First-principles data

With PET-OMAD-S (machine-learned potential), we obtain for BiTe (space group #194) an energy relative to the rocksalt structure of 48.00 meV/atom.
With PBEsol, we obtain for zinc blende ZnSe (space group #216) (started as zinc blende) an energy relative to the rocksalt structure of -258.3 meV/atom.